Computed values

| Formula | Space group | Case | Functional | Remark | Result |
|---|---|---|---|---|---|
| SrAg2SiS4 | I222 | - | r2SCAN | without LO-TO splitting | highest phonon wavenumber at q = 0 (without LO–TO splitting) 512 cm⁻¹ |
| indium scandium oxide InScO3 | R32, rhombohedral | - | mBJ | - | m_h* (harmonic average over directions) 1.711 m₀ |
| ordered Pt3Si0.5Ge1.5 | C2/m, monoclinic | uniaxially strained by -0.8% along [100] | r2SCAN | - | longest Ge–neighbour distance in the first coordination sphere 2.631 Å; average transverse strain 0.317 % |
| Mg-Hf-Zn compound MgHfZn | P4/nmm, tetragonal | - | N12 | - | C33 97.59 GPa; C44 76.08 GPa; ν_VRH 0.265; polycrystalline P-wave velocity 4.070 km/s; isotropic aggregate V_S 2.302 km/s; Debye temperature from elastic constants 286.8 K |